{"formula": "HfSn4S9Se", "case": "2D form", "xc": "DFT-HSE06", "calculated largest energy gap near the Fermi level [eV]": 1.442, "calculated HOMO-LUMO gap [eV]": 1.442}
{"formula": "CdHg2S3", "sg": "C2, #5", "case": "neutral copper interstitial, 24-atom cell", "xc": "optB88-vdW", "calculated largest energy gap near the Fermi level [eV]": 0.546, "calculated HOMO-LUMO gap [eV]": 0.000}